Computed values

DFT (r2SCAN) run on rhombohedral CaYSeS (R3m, no. 160) finished: ΔEf = -2.3 eV/atom